According to WC, AuAgIn4 (space group No. 123) has an enthalpy of formation of -0.16 eV per atom.
According to SevenNet-l3i5 (machine-learned potential), CdZnAl2In2O8 (space group Cm) has an enthalpy of formation of -1.86 eV per atom.
At the DFT-PBEsol level, In2Ga4NP4As (space group No. 1) shows an enthalpy of formation of -0.27 eV per atom.
According to DFT-PBEsol, Ti4N2PAs (space group No. 187) has an enthalpy of formation of -1.51 eV per atom.
At the DFT-r2SCAN level, K2LiTlI4 (space group No. 10) shows an enthalpy of formation of -1.46 eV per atom.
According to DFT-r2SCAN, LiCrSe2 (space group R3m) has an enthalpy of formation of -1.08 eV per atom.
At the DFT-PBEsol level, MoSiC2 (space group No. 156) shows an enthalpy of formation of 0.17 eV per atom.
According to vdW-DF2, LuFeNO (space group No. 123) (remark: doubtful: it includes the strain energy of another functional's geometry) has an enthalpy of formation of -1.67 eV per atom.